Simulation summary

r2SCAN predicts that monoclinic CsGa2H3P2O10 in No. 14 has a ⟨q_Bader⟩(Cs) of 0.92 e, a ⟨q_Bader⟩(Ga) of 2.08 e, a ⟨q_Bader⟩(H) of 0.64 e, a ⟨q_Bader⟩(P) of 3.88 e and a ⟨q_Bader⟩(O) of -1.48 e.
r²SCAN+rVV10 gives triclinic C9H18N2O2 in No. 2 a ⟨q_Bader⟩(C) of 0.43 e, a ⟨q_Bader⟩(H) of 0.07 e, a ⟨q_Bader⟩(O) of -1.26 e and a ⟨q_Bader⟩(N) of -1.33 e.